DFT results

With r2SCAN with HSE06 band edges, we obtain for Co on Mg's site in MgZn7Se8 [F-43m] (an ordered alloy) (remark: this method missed its lab check) a lowest stable charge of -1 e.
With HSE06 hybrid DFT, we obtain for W on Ga's site in Ga7AlAs8 [F-43m] (an ordered alloy, on the 4a site with 4 As neighbours at a mean 2.46 Å) (remark: a charge may not be stable) a lowest stable charge of -1 e.
Calculations on B on Zn's site in Zn4SeS3 [P-43m] (an ordered alloy) with HSE06 hybrid DFT (remark: a charge may not be stable; this method missed its lab check) yield a lowest stable charge of -1 e.
With r2SCAN+rVV10 with HSE06 band edges, we obtain for a B atom occupying a Se lattice site in arsenic triselenide [No. 12] (4i lattice site, nearest-neighbour shell of 3 As atoms, mean separation 2.64 Å) (remark: a lower state may be missing; a further charge may be stable; this method missed its lab check) a lowest stable charge of -3 e.
With HSE06 hybrid DFT, we obtain for an Al interstitial in alpha-germanium telluride (remark: a lower state may be missing; the guest may have taken a host atom's site; this method missed its lab check) a lowest stable charge of -1 e.
With r2SCAN+rVV10 with HSE06 band edges, we obtain for an Ag interstitial in orthorhombic antimony selenide [No. 62] (remark: a lower state may be missing) a lowest stable charge of -1 e.
With HSE06 hybrid DFT, we obtain for a C atom occupying an Al lattice site in ordered AlSb0.125As0.875 [No. 216] (ordered alloy, 16e, local environment 3As+1Sb, average bond 2.49 Å) (remark: a charge may not be stable; this method missed its lab check) a lowest stable charge of -1 e.
Calculations on a K atom occupying a Ga lattice site in ordered Ga0.5Al0.5Sb [No. 115] (ordered phase of the alloy) with r2SCAN+rVV10 with HSE06 band edges (remark: a further charge may be stable) yield a lowest stable charge of -2 e.